First-principles data

According to DFT-HSE06, orthorhombic MgPbTe4Zn2 (space group Amm2) has a cell volume per atom of 35 Å3/atom.